Computed values

Crystal  Method  Remark  Result
amorphous AlSiYBON (17.5 at.% Al, 14.8 at.% Si, 4.7 at.% Y, 1.9 at.% B, 52 at.% O and 9.2 at.% N)  r²SCAN  a learned potential made the glass  static dielectric constant 7.88
amorphous lanthanum niobium tantalum hafnium oxide (Nb/(La+Nb+Ta+Hf) = 0.29, Ta/(La+Nb+Ta+Hf) = 0.21, Hf/(La+Nb+Ta+Hf) = 0.09)  r2SCAN with HSE06's shift  a learned potential made the glass  computed optical gap E_opt from Tauc extrapolation 4.59 eV; index of refraction (n) for 633 nm light 2.102
amorphous Si73N27 at 2.443 g/cm³  r2SCAN+rVV10  a learned potential made the glass  Young's modulus E 139 GPa; average coordination number 3.72; mean nearest-neighbour bond distance 2.103 Å; energy of formation from the elements -0.284 eV atom⁻¹; pressure -1.9 GPa
amorphous titanium silicon niobium oxide (Si/(Ti+Si+Nb) = 0.33, Nb/(Ti+Si+Nb) = 0.32)  r2SCAN+rVV10  a learned potential made the glass  mass density (ρ) 3.341 g/cm^3; Young's modulus E 68.6 GPa; avg. CN of cations 4.84; mean nearest-neighbour bond distance 1.824 Å; energy of formation from the elements -3.01 eV atom⁻¹